Simulation summary

| Crystal | Space group | Case | Functional | Remark | Result |
|---|---|---|---|---|---|
| Al3Sc | Pm-3m | Zr on Sc's site at the antiphase boundary on (111), with a shift of 1/2[1-10] | r2SCAN meta-GGA | not checked against measurements | segregation energy at the site closest to the fault plane (negative = bound) -0.067 eV; change in fault energy per 1% of sites, estimated for a dilute random solid solution -1.0 mJ/m² |
| hexagonal Re (rhenium) | P6$_{3}$/mmc | As replacing Re at the I$_{2}$ fault, (0001) plane, | RPBE on r2SCAN geometries | not checked against measurements; the reference site may not be converged | segregation energy at the site closest to the fault plane (negative = bound) 0.260 eV; segregation energy at the lowest-energy site near the fault (negative = bound) -0.013 eV |